Relaxed structures from a DFT study of NO adsorbed on Ir(111) precovered with 2.5 Me-amd per nm²

They can include metastable forms and reference structures, such as a clean host or a free molecule. Learned potentials proposed many of the starting structures, and made any amorphous part.

A slab (C16H36Ir150N9O), relaxed in rev-vdW-DF2 with the first 100 atoms held:
212
Lattice="13.643 0 0 -6.8215 11.8152 0 0 0 30" pbc="T T F"
Ir 1.364 0.788 6
Ir 4.093 0.788 6
Ir 6.821 0.788 6
Ir 9.55 0.788 6
Ir 12.279 0.788 6
Ir 0 3.151 6
Ir 2.729 3.151 6
Ir 5.457 3.151 6
Ir 8.186 3.151 6
Ir 10.914 3.151 6
Ir -1.364 5.514 6
Ir 1.364 5.514 6
Ir 4.093 5.514 6
Ir 6.822 5.514 6
Ir 9.55 5.514 6
Ir -2.729 7.877 6
Ir 0 7.877 6
Ir 2.729 7.877 6
Ir 5.457 7.877 6
Ir 8.186 7.877 6
Ir -4.093 10.24 6
Ir -1.364 10.24 6
Ir 1.364 10.24 6
Ir 4.093 10.24 6
Ir 6.822 10.24 6
Ir 0 0 8.228
Ir 2.729 0 8.228
Ir 5.457 0 8.228
Ir 8.186 0 8.228
Ir 10.914 0 8.228
Ir -1.364 2.363 8.228
Ir 1.364 2.363 8.228
Ir 4.093 2.363 8.228
Ir 6.822 2.363 8.228
Ir 9.55 2.363 8.228
Ir -2.729 4.726 8.228
Ir 0 4.726 8.228
Ir 2.729 4.726 8.228
Ir 5.457 4.726 8.228
Ir 8.186 4.726 8.228
Ir -4.093 7.089 8.228
Ir -1.364 7.089 8.228
Ir 1.364 7.089 8.228
Ir 4.093 7.089 8.228
Ir 6.821 7.089 8.228
Ir -5.457 9.452 8.228
Ir -2.729 9.452 8.228
Ir 0 9.452 8.228
Ir 2.729 9.452 8.228
Ir 5.457 9.452 8.228
Ir 0 1.575 10.456
Ir 2.729 1.575 10.456
Ir 5.457 1.575 10.456
Ir 8.186 1.575 10.456
Ir 10.914 1.575 10.456
Ir -1.364 3.938 10.456
Ir 1.364 3.938 10.456
Ir 4.093 3.938 10.456
Ir 6.822 3.938 10.456
Ir 9.55 3.938 10.456
Ir -2.729 6.301 10.456
Ir 0 6.301 10.456
Ir 2.729 6.301 10.456
Ir 5.457 6.301 10.456
Ir 8.186 6.301 10.456
Ir -4.093 8.665 10.456
Ir -1.364 8.665 10.456
Ir 1.364 8.665 10.456
Ir 4.093 8.665 10.456
Ir 6.821 8.665 10.456
Ir -5.457 11.027 10.456
Ir -2.729 11.027 10.456
Ir 0 11.027 10.456
Ir 2.729 11.027 10.456
Ir 5.457 11.027 10.456
Ir 1.364 0.788 12.684
Ir 4.093 0.788 12.684
Ir 6.821 0.788 12.684
Ir 9.55 0.788 12.684
Ir 12.279 0.788 12.684
Ir 0 3.151 12.684
Ir 2.729 3.151 12.684
Ir 5.457 3.151 12.684
Ir 8.186 3.151 12.684
Ir 10.914 3.151 12.684
Ir -1.364 5.514 12.684
Ir 1.364 5.514 12.684
Ir 4.093 5.514 12.684
Ir 6.822 5.514 12.684
Ir 9.55 5.514 12.684
Ir -2.729 7.877 12.684
Ir 0 7.877 12.684
Ir 2.729 7.877 12.684
Ir 5.457 7.877 12.684
Ir 8.186 7.877 12.684
Ir -4.093 10.24 12.684
Ir -1.364 10.24 12.684
Ir 1.364 10.24 12.684
Ir 4.093 10.24 12.684
Ir 6.822 10.24 12.684
Ir 2.733 0.015 14.91
Ir 5.457 0.016 14.916
Ir 8.192 0 14.882
Ir 10.917 0.015 14.916
Ir -1.362 2.364 14.908
Ir 1.382 2.356 14.916
Ir 4.098 2.372 14.926
Ir 6.799 2.364 14.924
Ir 9.565 2.357 14.908
Ir -2.71 4.714 14.911
Ir -0.016 4.712 14.914
Ir 2.73 4.728 14.883
Ir 5.46 4.723 14.867
Ir 8.176 4.745 14.922
Ir -1.36 7.107 14.908
Ir 1.363 7.109 14.908
Ir 4.093 7.083 14.89
Ir 6.817 7.078 14.927
Ir 9.536 7.078 14.911
Ir -2.714 9.447 14.906
Ir 2.717 9.445 14.915
Ir 5.472 9.439 14.915
Ir 8.172 9.443 14.908
Ir 0 9.453 14.906
Ir -6.818 11.811 14.883
Ir 0.012 1.544 17.049
Ir 9.526 3.938 17.048
Ir -2.72 6.302 17.048
Ir 0.007 6.273 17.05
Ir -4.071 8.686 17.045
Ir 8.191 1.574 17.057
Ir 1.383 3.945 17.064
Ir 6.847 3.924 17.138
Ir 4.054 3.967 17.131
Ir 2.699 6.308 17.058
Ir 5.417 6.319 17.128
Ir 4.102 8.66 17.058
Ir -5.458 11.03 17.066
Ir -2.735 10.997 17.054
Ir 2.726 11.023 17.067
Ir 5.462 11.034 17.06
Ir 0.025 11.051 17.052
Ir 5.454 1.52 17.193
Ir 2.731 1.565 17.198
Ir 10.917 1.576 17.208
Ir -1.369 3.934 17.195
Ir 8.231 6.333 17.188
Ir -1.356 8.658 17.186
Ir 1.36 8.662 17.203
Ir 6.828 8.672 17.204
N 5.468 4.718 18.453
N 5.271 1.545 19.238
N 2.931 1.6 19.246
N -1.467 3.798 19.249
N 8.127 6.457 19.233
N -1.189 8.696 19.239
N 11.034 1.752 19.262
N 6.946 8.479 19.253
N 1.151 8.652 19.253
H 9.734 0.128 19.441
H 7.287 1.037 19.436
H 9.515 4.903 19.411
H -0.896 5.804 19.408
H -3.235 8.309 19.431
H 0.882 1.25 19.455
H 3.165 8.134 19.455
H 6.302 10.454 19.456
O 5.457 4.724 19.694
C 4.105 1.701 19.879
C 11.68 2.738 19.898
C 7.441 7.407 19.882
C -0.02 8.789 19.885
C 6.492 1.497 20.041
C 1.708 1.678 20.042
C -0.917 4.901 20.037
C 8.752 5.401 20.028
C -2.422 8.759 20.022
C 10.425 0.701 20.076
C 2.367 8.583 20.063
C 6.359 9.542 20.068
H -2.716 9.805 20.236
H 6.827 2.511 20.325
H 1.443 2.728 20.27
H 8.013 4.637 20.332
H 0.125 4.702 20.354
H 5.33 9.292 20.388
H 2.709 9.588 20.374
H 4.357 11.806 20.464
H 6.359 0.883 20.949
H 9.85 1.118 20.921
H -1.536 5.122 20.924
H 9.252 5.808 20.924
H 1.792 1.106 20.982
H 2.229 7.95 20.955
H -2.338 8.196 20.968
H 6.975 9.764 20.956
C 4.121 2.021 21.357
C 11.863 2.641 21.398
C 7.208 7.248 21.368
C -0.025 9.087 21.369
H 3.263 2.648 21.623
H 5.027 2.578 21.615
H 7.104 6.187 21.621
H -0.874 9.73 21.628
H 11.971 1.595 21.709
H -0.884 3.18 21.721
H 6.287 7.753 21.675
H 0.892 9.608 21.665
H 11 3.062 21.942
H 4.082 1.11 21.978
H 8.04 7.666 21.962
H -0.101 8.169 21.976

A slab (C16H36Ir150N9O), relaxed in rev-vdW-DF2 with the first 100 atoms held:
212
Lattice="13.643 0 0 -6.8215 11.8152 0 0 0 30" pbc="T T F"
Ir 1.364 0.788 6
Ir 4.093 0.788 6
Ir 6.821 0.788 6
Ir 9.55 0.788 6
Ir 12.279 0.788 6
Ir 0 3.151 6
Ir 2.729 3.151 6
Ir 5.457 3.151 6
Ir 8.186 3.151 6
Ir 10.914 3.151 6
Ir -1.364 5.514 6
Ir 1.364 5.514 6
Ir 4.093 5.514 6
Ir 6.822 5.514 6
Ir 9.55 5.514 6
Ir -2.729 7.877 6
Ir 0 7.877 6
Ir 2.729 7.877 6
Ir 5.457 7.877 6
Ir 8.186 7.877 6
Ir -4.093 10.24 6
Ir -1.364 10.24 6
Ir 1.364 10.24 6
Ir 4.093 10.24 6
Ir 6.822 10.24 6
Ir 0 0 8.228
Ir 2.729 0 8.228
Ir 5.457 0 8.228
Ir 8.186 0 8.228
Ir 10.914 0 8.228
Ir -1.364 2.363 8.228
Ir 1.364 2.363 8.228
Ir 4.093 2.363 8.228
Ir 6.822 2.363 8.228
Ir 9.55 2.363 8.228
Ir -2.729 4.726 8.228
Ir 0 4.726 8.228
Ir 2.729 4.726 8.228
Ir 5.457 4.726 8.228
Ir 8.186 4.726 8.228
Ir -4.093 7.089 8.228
Ir -1.364 7.089 8.228
Ir 1.364 7.089 8.228
Ir 4.093 7.089 8.228
Ir 6.821 7.089 8.228
Ir -5.457 9.452 8.228
Ir -2.729 9.452 8.228
Ir 0 9.452 8.228
Ir 2.729 9.452 8.228
Ir 5.457 9.452 8.228
Ir 0 1.575 10.456
Ir 2.729 1.575 10.456
Ir 5.457 1.575 10.456
Ir 8.186 1.575 10.456
Ir 10.914 1.575 10.456
Ir -1.364 3.938 10.456
Ir 1.364 3.938 10.456
Ir 4.093 3.938 10.456
Ir 6.822 3.938 10.456
Ir 9.55 3.938 10.456
Ir -2.729 6.301 10.456
Ir 0 6.301 10.456
Ir 2.729 6.301 10.456
Ir 5.457 6.301 10.456
Ir 8.186 6.301 10.456
Ir -4.093 8.665 10.456
Ir -1.364 8.665 10.456
Ir 1.364 8.665 10.456
Ir 4.093 8.665 10.456
Ir 6.821 8.665 10.456
Ir -5.457 11.027 10.456
Ir -2.729 11.027 10.456
Ir 0 11.027 10.456
Ir 2.729 11.027 10.456
Ir 5.457 11.027 10.456
Ir 1.364 0.788 12.684
Ir 4.093 0.788 12.684
Ir 6.821 0.788 12.684
Ir 9.55 0.788 12.684
Ir 12.279 0.788 12.684
Ir 0 3.151 12.684
Ir 2.729 3.151 12.684
Ir 5.457 3.151 12.684
Ir 8.186 3.151 12.684
Ir 10.914 3.151 12.684
Ir -1.364 5.514 12.684
Ir 1.364 5.514 12.684
Ir 4.093 5.514 12.684
Ir 6.822 5.514 12.684
Ir 9.55 5.514 12.684
Ir -2.729 7.877 12.684
Ir 0 7.877 12.684
Ir 2.729 7.877 12.684
Ir 5.457 7.877 12.684
Ir 8.186 7.877 12.684
Ir -4.093 10.24 12.684
Ir -1.364 10.24 12.684
Ir 1.364 10.24 12.684
Ir 4.093 10.24 12.684
Ir 6.822 10.24 12.684
Ir 0.005 0.015 14.913
Ir 5.462 0.011 14.914
Ir 8.187 0.015 14.913
Ir 10.912 -0.001 14.882
Ir -1.347 2.357 14.912
Ir 1.369 2.365 14.905
Ir 4.115 2.363 14.927
Ir 6.816 2.372 14.928
Ir 9.533 2.357 14.91
Ir -2.725 4.74 14.914
Ir 0.016 4.713 14.915
Ir 2.728 4.71 14.925
Ir 5.454 4.731 14.866
Ir 8.179 4.73 14.885
Ir -4.074 7.081 14.912
Ir -1.365 7.083 14.905
Ir 1.368 7.085 14.879
Ir 4.102 7.099 14.92
Ir 6.816 7.103 14.924
Ir -2.711 9.44 14.905
Ir -0.014 9.443 14.909
Ir 2.745 9.447 14.914
Ir 5.46 9.448 14.907
Ir 8.165 9.443 14.915
Ir -4.095 11.812 14.878
Ir -4.111 8.691 17.048
Ir 0.02 10.993 17.048
Ir 5.442 11.059 17.049
Ir 2.741 1.545 17.055
Ir 10.919 1.572 17.057
Ir -1.391 3.942 17.057
Ir 4.079 3.921 17.134
Ir 9.534 3.94 17.059
Ir 6.86 3.96 17.134
Ir 0.023 6.298 17.05
Ir 2.694 6.326 17.055
Ir 5.452 6.288 17.129
Ir 8.217 6.307 17.052
Ir 1.358 8.655 17.057
Ir -5.442 11.033 17.067
Ir -2.755 11.02 17.058
Ir 2.737 11.028 17.064
Ir 5.459 1.518 17.185
Ir -0.01 1.586 17.201
Ir 8.184 1.559 17.2
Ir 1.354 3.941 17.193
Ir -2.729 6.308 17.196
Ir -1.371 8.663 17.194
Ir 4.097 8.664 17.196
Ir 6.818 8.663 17.194
N 5.455 4.706 18.466
N 5.63 1.543 19.234
N 0.142 1.717 19.25
N 1.252 3.78 19.249
N -2.579 6.448 19.247
N -1.47 8.51 19.245
N 6.643 8.636 19.245
N 4.301 8.697 19.25
N 7.972 1.57 19.251
H 12.505 0.076 19.444
H 3.59 1.121 19.425
H 10.016 1.182 19.445
H 1.75 5.798 19.435
H 8.661 8.108 19.398
H 2.242 8.401 19.429
H -0.934 10.522 19.431
H 9.711 4.874 19.468
O 5.47 4.719 19.706
C 6.795 1.67 19.881
C 0.794 2.698 19.888
C -1.919 7.423 19.883
C 5.475 8.742 19.89
C 13.262 0.607 20.042
C 4.403 1.552 20.03
C 1.796 4.883 20.043
C 10.531 5.34 20.035
C 7.863 8.509 20.041
C 3.08 8.752 20.05
C -0.936 9.611 20.047
C 9.187 1.555 20.064
H -2.345 4.559 20.206
H 4.115 2.583 20.305
H 2.857 4.719 20.308
H -6.408 11.69 20.286
H 9.464 2.567 20.413
H 0.109 9.425 20.361
H -5.43 9.489 20.419
H 2.841 9.788 20.36
H 4.503 0.94 20.943
H 9.085 0.886 20.936
H 7.729 7.811 20.884
H 3.141 8.104 20.94
H -1.557 9.805 20.938
H 12.782 0.952 20.974
H 1.206 5.059 20.959
H 10.122 5.678 21.002
C 6.775 1.952 21.367
C 1.041 2.559 21.376
C -1.643 7.275 21.366
C 5.48 8.937 21.391
H 1.226 1.51 21.637
H 5.917 2.585 21.618
H -1.476 6.221 21.62
H 7.679 2.485 21.676
H 1.915 3.14 21.686
H -0.748 7.835 21.653
H 6.414 9.399 21.726
H 4.654 9.589 21.7
H 5.367 7.976 21.919
H 6.707 1.024 21.96
H 0.177 2.902 21.969
H -2.483 7.639 21.981

A slab (C16H36Ir150N9O), relaxed in rev-vdW-DF2 with the first 100 atoms held:
212
Lattice="13.643 0 0 -6.8215 11.8152 0 0 0 30" pbc="T T F"
Ir 1.364 0.788 6
Ir 4.093 0.788 6
Ir 6.821 0.788 6
Ir 9.55 0.788 6
Ir 12.279 0.788 6
Ir 0 3.151 6
Ir 2.729 3.151 6
Ir 5.457 3.151 6
Ir 8.186 3.151 6
Ir 10.914 3.151 6
Ir -1.364 5.514 6
Ir 1.364 5.514 6
Ir 4.093 5.514 6
Ir 6.822 5.514 6
Ir 9.55 5.514 6
Ir -2.729 7.877 6
Ir 0 7.877 6
Ir 2.729 7.877 6
Ir 5.457 7.877 6
Ir 8.186 7.877 6
Ir -4.093 10.24 6
Ir -1.364 10.24 6
Ir 1.364 10.24 6
Ir 4.093 10.24 6
Ir 6.822 10.24 6
Ir 0 0 8.228
Ir 2.729 0 8.228
Ir 5.457 0 8.228
Ir 8.186 0 8.228
Ir 10.914 0 8.228
Ir -1.364 2.363 8.228
Ir 1.364 2.363 8.228
Ir 4.093 2.363 8.228
Ir 6.822 2.363 8.228
Ir 9.55 2.363 8.228
Ir -2.729 4.726 8.228
Ir 0 4.726 8.228
Ir 2.729 4.726 8.228
Ir 5.457 4.726 8.228
Ir 8.186 4.726 8.228
Ir -4.093 7.089 8.228
Ir -1.364 7.089 8.228
Ir 1.364 7.089 8.228
Ir 4.093 7.089 8.228
Ir 6.821 7.089 8.228
Ir -5.457 9.452 8.228
Ir -2.729 9.452 8.228
Ir 0 9.452 8.228
Ir 2.729 9.452 8.228
Ir 5.457 9.452 8.228
Ir 0 1.575 10.456
Ir 2.729 1.575 10.456
Ir 5.457 1.575 10.456
Ir 8.186 1.575 10.456
Ir 10.914 1.575 10.456
Ir -1.364 3.938 10.456
Ir 1.364 3.938 10.456
Ir 4.093 3.938 10.456
Ir 6.822 3.938 10.456
Ir 9.55 3.938 10.456
Ir -2.729 6.301 10.456
Ir 0 6.301 10.456
Ir 2.729 6.301 10.456
Ir 5.457 6.301 10.456
Ir 8.186 6.301 10.456
Ir -4.093 8.665 10.456
Ir -1.364 8.665 10.456
Ir 1.364 8.665 10.456
Ir 4.093 8.665 10.456
Ir 6.821 8.665 10.456
Ir -5.457 11.027 10.456
Ir -2.729 11.027 10.456
Ir 0 11.027 10.456
Ir 2.729 11.027 10.456
Ir 5.457 11.027 10.456
Ir 1.364 0.788 12.684
Ir 4.093 0.788 12.684
Ir 6.821 0.788 12.684
Ir 9.55 0.788 12.684
Ir 12.279 0.788 12.684
Ir 0 3.151 12.684
Ir 2.729 3.151 12.684
Ir 5.457 3.151 12.684
Ir 8.186 3.151 12.684
Ir 10.914 3.151 12.684
Ir -1.364 5.514 12.684
Ir 1.364 5.514 12.684
Ir 4.093 5.514 12.684
Ir 6.822 5.514 12.684
Ir 9.55 5.514 12.684
Ir -2.729 7.877 12.684
Ir 0 7.877 12.684
Ir 2.729 7.877 12.684
Ir 5.457 7.877 12.684
Ir 8.186 7.877 12.684
Ir -4.093 10.24 12.684
Ir -1.364 10.24 12.684
Ir 1.364 10.24 12.684
Ir 4.093 10.24 12.684
Ir 6.822 10.24 12.684
Ir 5.457 0.001 14.88
Ir -1.359 2.379 14.912
Ir 1.37 2.359 14.886
Ir 4.099 2.377 14.912
Ir 6.824 2.38 14.915
Ir 9.553 2.36 14.886
Ir -2.712 4.72 14.914
Ir 0.001 4.728 14.91
Ir 2.747 4.719 14.914
Ir 5.457 4.724 14.903
Ir 8.173 4.719 14.91
Ir -4.088 7.101 14.909
Ir -1.349 7.085 14.919
Ir 1.349 7.074 14.915
Ir 4.088 7.109 14.911
Ir 6.826 7.09 14.876
Ir -2.742 9.442 14.914
Ir 5.44 9.446 14.913
Ir -5.453 9.455 14.917
Ir -0.003 9.455 14.885
Ir 2.727 9.455 14.907
Ir -6.811 11.802 14.916
Ir -4.102 11.801 14.914
Ir 1.371 11.804 14.92
Ir 4.082 11.804 14.916
Ir -2.755 6.306 17.047
Ir 5.464 6.326 17.046
Ir 1.372 8.635 17.047
Ir 0.004 1.587 17.06
Ir 2.734 1.567 17.059
Ir 5.469 1.578 17.061
Ir 8.186 1.576 17.058
Ir 10.916 1.579 17.064
Ir 1.384 3.913 17.053
Ir 9.548 3.935 17.058
Ir 2.73 6.298 17.062
Ir 8.17 6.304 17.061
Ir 6.797 8.643 17.056
Ir -1.361 8.666 17.139
Ir -2.708 11.064 17.143
Ir 5.477 11.051 17.06
Ir -1.372 3.941 17.208
Ir 4.094 3.933 17.193
Ir 6.82 3.938 17.201
Ir -0.014 6.303 17.183
Ir -4.128 8.65 17.188
Ir 4.095 8.675 17.198
Ir -5.44 11.026 17.183
Ir 0.008 11.027 17.153
Ir 2.73 11.03 17.187
N -1.362 10.25 18.503
N 4.283 3.929 19.248
N -0.081 6.149 19.242
N -4.187 8.806 19.235
N 4.001 8.841 19.25
N 2.779 10.84 19.244
N -5.316 10.855 19.238
N 6.625 3.989 19.251
N -1.257 4.12 19.261
H 0.163 0.624 19.44
H 8.84 0.962 19.436
H 11.087 2.492 19.437
H 2.248 3.479 19.416
H 8.689 3.721 19.427
H -3.527 6.83 19.42
H 5.455 7.351 19.438
H 0.639 8.11 19.391
O -1.358 10.249 19.744
C 5.451 4.05 19.89
C -0.601 5.103 19.893
C 3.296 9.787 19.885
C -4.642 9.889 19.874
C 8.913 0.044 20.038
C 0.942 0.126 20.036
C 3.06 3.869 20.047
C 7.847 4.059 20.049
C 0.53 7.219 20.029
C -3.559 7.749 20.026
C 11.755 3.084 20.079
C 4.669 7.818 20.051
H 1.704 0.886 20.293
H -2.522 8.015 20.299
H 1.06 11.552 20.292
H 2.75 4.873 20.396
H 8.072 5.096 20.364
H 1.543 6.939 20.377
H 3.97 7.015 20.356
H -1.145 2.386 20.508
H 3.168 3.197 20.916
H 7.796 3.407 20.938
H 11.152 3.516 20.896
H -4.139 7.53 20.939
H -0.09 7.508 20.893
H 5.15 8.245 20.947
H 9.468 0.286 20.96
H -6.35 11.565 20.961
C 5.45 4.278 21.387
C -0.44 5.022 21.397
C 3.052 9.653 21.374
C -4.367 10.034 21.355
H -3.42 9.551 21.614
H 2.05 10.018 21.63
H -4.282 11.09 21.63
H -0.393 3.981 21.733
H 4.522 4.755 21.716
H 6.283 4.929 21.679
H 0.479 5.521 21.722
H 3.12 8.609 21.695
H 5.557 3.329 21.939
H -1.285 5.505 21.918
H -5.168 9.585 21.966
H 3.781 10.235 21.962

A slab (C16H36Ir150N9O), relaxed in rev-vdW-DF2 with the first 100 atoms held:
212
Lattice="13.643 0 0 -6.8215 11.8152 0 0 0 30" pbc="T T F"
Ir 1.364 0.788 6
Ir 4.093 0.788 6
Ir 6.821 0.788 6
Ir 9.55 0.788 6
Ir 12.279 0.788 6
Ir 0 3.151 6
Ir 2.729 3.151 6
Ir 5.457 3.151 6
Ir 8.186 3.151 6
Ir 10.914 3.151 6
Ir -1.364 5.514 6
Ir 1.364 5.514 6
Ir 4.093 5.514 6
Ir 6.822 5.514 6
Ir 9.55 5.514 6
Ir -2.729 7.877 6
Ir 0 7.877 6
Ir 2.729 7.877 6
Ir 5.457 7.877 6
Ir 8.186 7.877 6
Ir -4.093 10.24 6
Ir -1.364 10.24 6
Ir 1.364 10.24 6
Ir 4.093 10.24 6
Ir 6.822 10.24 6
Ir 0 0 8.228
Ir 2.729 0 8.228
Ir 5.457 0 8.228
Ir 8.186 0 8.228
Ir 10.914 0 8.228
Ir -1.364 2.363 8.228
Ir 1.364 2.363 8.228
Ir 4.093 2.363 8.228
Ir 6.822 2.363 8.228
Ir 9.55 2.363 8.228
Ir -2.729 4.726 8.228
Ir 0 4.726 8.228
Ir 2.729 4.726 8.228
Ir 5.457 4.726 8.228
Ir 8.186 4.726 8.228
Ir -4.093 7.089 8.228
Ir -1.364 7.089 8.228
Ir 1.364 7.089 8.228
Ir 4.093 7.089 8.228
Ir 6.821 7.089 8.228
Ir -5.457 9.452 8.228
Ir -2.729 9.452 8.228
Ir 0 9.452 8.228
Ir 2.729 9.452 8.228
Ir 5.457 9.452 8.228
Ir 0 1.575 10.456
Ir 2.729 1.575 10.456
Ir 5.457 1.575 10.456
Ir 8.186 1.575 10.456
Ir 10.914 1.575 10.456
Ir -1.364 3.938 10.456
Ir 1.364 3.938 10.456
Ir 4.093 3.938 10.456
Ir 6.822 3.938 10.456
Ir 9.55 3.938 10.456
Ir -2.729 6.301 10.456
Ir 0 6.301 10.456
Ir 2.729 6.301 10.456
Ir 5.457 6.301 10.456
Ir 8.186 6.301 10.456
Ir -4.093 8.665 10.456
Ir -1.364 8.665 10.456
Ir 1.364 8.665 10.456
Ir 4.093 8.665 10.456
Ir 6.821 8.665 10.456
Ir -5.457 11.027 10.456
Ir -2.729 11.027 10.456
Ir 0 11.027 10.456
Ir 2.729 11.027 10.456
Ir 5.457 11.027 10.456
Ir 1.364 0.788 12.684
Ir 4.093 0.788 12.684
Ir 6.821 0.788 12.684
Ir 9.55 0.788 12.684
Ir 12.279 0.788 12.684
Ir 0 3.151 12.684
Ir 2.729 3.151 12.684
Ir 5.457 3.151 12.684
Ir 8.186 3.151 12.684
Ir 10.914 3.151 12.684
Ir -1.364 5.514 12.684
Ir 1.364 5.514 12.684
Ir 4.093 5.514 12.684
Ir 6.822 5.514 12.684
Ir 9.55 5.514 12.684
Ir -2.729 7.877 12.684
Ir 0 7.877 12.684
Ir 2.729 7.877 12.684
Ir 5.457 7.877 12.684
Ir 8.186 7.877 12.684
Ir -4.093 10.24 12.684
Ir -1.364 10.24 12.684
Ir 1.364 10.24 12.684
Ir 4.093 10.24 12.684
Ir 6.822 10.24 12.684
Ir 2.728 0.018 14.915
Ir 5.46 0.007 14.883
Ir 8.189 0.016 14.916
Ir -1.363 2.363 14.877
Ir 1.369 2.362 14.909
Ir 4.081 2.36 14.916
Ir 6.835 2.359 14.918
Ir 9.547 2.362 14.909
Ir 0.013 4.715 14.918
Ir 2.719 4.711 14.916
Ir 5.455 4.722 14.883
Ir 8.201 4.711 14.915
Ir 10.901 4.717 14.916
Ir -4.087 7.104 14.915
Ir -1.364 7.106 14.91
Ir 1.366 7.087 14.887
Ir 4.096 7.102 14.912
Ir 6.825 7.085 14.878
Ir -5.437 9.446 14.915
Ir -0.016 9.448 14.913
Ir 2.743 9.443 14.912
Ir -2.728 9.455 14.909
Ir 5.458 9.451 14.903
Ir 4.106 11.803 14.911
Ir 6.811 11.799 14.912
Ir -0.03 1.568 17.049
Ir 6.844 8.646 17.049
Ir -2.717 11.064 17.048
Ir 5.458 1.565 17.142
Ir 10.945 1.575 17.051
Ir -1.366 3.924 17.067
Ir 4.107 3.988 17.147
Ir 6.804 3.983 17.147
Ir -2.707 6.279 17.052
Ir -0.001 6.31 17.058
Ir 2.728 6.296 17.053
Ir 5.476 6.345 17.067
Ir 8.162 6.301 17.057
Ir 1.365 8.664 17.061
Ir -5.459 11.02 17.063
Ir -0.015 11.039 17.054
Ir 2.702 11.024 17.054
Ir 2.692 1.562 17.191
Ir 8.217 1.565 17.19
Ir 1.369 3.937 17.187
Ir 9.542 3.939 17.182
Ir -4.089 8.662 17.193
Ir -1.366 8.655 17.204
Ir 4.082 8.674 17.201
Ir 5.445 11.025 17.193
N 5.451 3.152 18.496
N 2.615 1.716 19.242
N 8.336 1.722 19.236
N 1.469 3.761 19.245
N 9.449 3.782 19.235
N -3.906 8.652 19.25
N 4.242 8.799 19.249
N 5.342 10.867 19.25
N -1.563 8.684 19.259
H 3.914 0.083 19.387
H 6.995 0.134 19.425
H 12.699 1.065 19.434
H 0.708 5.702 19.398
H 10.054 5.776 19.4
H 2.967 7.156 19.437
H 7.703 8.2 19.424
H 0.502 8.403 19.427
O 5.459 3.15 19.734
C 2 2.714 19.887
C 8.967 2.712 19.876
C -2.738 8.755 19.896
C 4.885 9.783 19.889
C 12.698 0.153 20.05
C 7.755 0.646 20.035
C 3.259 0.677 20.043
C 0.881 4.831 20.048
C 9.998 4.877 20.032
C 3.726 7.681 20.037
C 8.51 8.62 20.043
C -0.345 8.689 20.068
H 4.518 6.943 20.269
H -5.448 9.638 20.346
H 1.694 11.705 20.312
H -2.616 4.655 20.377
H -6.72 11.78 20.358
H -0.103 4.538 20.462
H -0.121 9.693 20.474
H -4.304 11.796 20.482
H 3.887 1.108 20.839
H 12.082 0.35 20.944
H 7.255 1.032 20.938
H 1.547 5.144 20.87
H 9.358 5.112 20.899
H -0.403 7.967 20.901
H 8.611 7.986 20.939
H 3.248 8.02 20.971
C 9.16 2.604 21.374
C 1.901 2.654 21.396
C -2.742 8.97 21.395
C 5.119 9.648 21.38
H 5.309 8.601 21.644
H 9.287 1.557 21.672
H 10.049 3.155 21.697
H -3.644 9.502 21.715
H -1.876 9.564 21.706
H 5.984 10.237 21.7
H 1.878 1.619 21.751
H 0.993 3.151 21.755
H 8.29 3.007 21.917
H 2.769 3.15 21.862
H -2.704 8.013 21.943
H 4.245 9.986 21.962
